{"formula": "La3BiTe2", "sg": "Cmmm", "xc": "r²SCAN+rVV10", "optical reflectivity R at 450 nm [%]": 28, "optical reflectivity R at 550 nm [%]": 26, "optical reflectivity R at 633 nm [%]": 27, "optical reflectivity R at 650 nm [%]": 26}
{"formula": "IrPd3", "sg": "I4/mmm", "xc": "r²SCAN", "mean atoms-in-molecules (AIM) basin volume for Ir [Å^3]": 16.4, "mean atoms-in-molecules (AIM) basin volume for Pd [Å^3]": 14.1}
{"formula": "La3Co2Ge2", "sg": "Immm", "xc": "r²SCAN", "distance between nearest cobalt atoms [Å]": 2.25, "Co–Ge nearest-neighbor distance [Å]": 2.47, "La–Co nearest-neighbor distance [Å]": 2.97, "La–Ge nearest-neighbor distance [Å]": 3.19}
{"formula": "CeCrGe3", "sg": "P63/mmc", "xc": "r²SCAN", "plasma energy ħω_p [eV]": 1.76, "root-mean-square Fermi velocity [×10⁵ m/s]": 2.69, "figure of merit ρ0λ [×10⁻¹⁶ Ω m²]": 46.0, "minimum plasma energy ħω_p [eV]": 1.14, "maximum Drude plasma frequency [eV]": 2.00, "resistivity–mean free path product along the best axis [×10⁻¹⁶ Ω m²]": 36.6}
{"formula": "AgNbSe2", "sg": "P63/mmc", "xc": "r²SCAN", "Vzz(Se) [×10²¹ V/m²]": 8.37, "asymmetry parameter of the electric field gradient at Se": 0.00}
{"formula": "ZnVO3", "sg": "P-1", "xc": "r²SCAN+U", "modulus of the vanadium nuclear quadrupole coupling e²Qq/h [MHz]": 5.67, "maximum vanadium nuclear quadrupole resonance (NQR) frequency [MHz]": 1.20}
{"formula": "YRh2", "sg": "P63/mmc", "xc": "r²SCAN", "DOS at the Fermi level [per eV per atom]": 0.60}
{"formula": "Ba3ZnIn", "sg": "P21/c", "xc": "r²SCAN", "site-projected magnetic moment of Zn [μB]": -0.07}
{"formula": "C8H6N2", "sg": "P212121", "xc": "HSE06", "calculated E_gap [eV]": 3.61}
{"formula": "SrCaGe", "sg": "Pnma", "xc": "r²SCAN", "modulus of the calcium nuclear quadrupole coupling e²Qq/h [MHz]": 0.802, "maximum calcium nuclear quadrupole resonance (NQR) frequency [MHz]": 0.169, "Vzz(Ge) [×10²¹ V/m²]": -1.20, "asymmetry parameter of the electric field gradient at Ge": 0.89, "modulus of the germanium nuclear quadrupole coupling e²Qq/h [MHz]": 5.71, "maximum germanium nuclear quadrupole resonance (NQR) frequency [MHz]": 0.888}
{"formula": "CrMoSiO6", "sg": "P42nm", "xc": "r²SCAN+U", "energy above hull (E_hull) [meV atom⁻¹]": 70, "calculated density [g/cc]": 5.26}
{"formula": "Ga2SiF6", "sg": "Pnnm", "xc": "r²SCAN", "mean Bader effective charge QB of Ga [e]": 0.90, "mean Bader effective charge QB of Si [e]": 3.41, "mean Bader effective charge QB of F [e]": -0.87}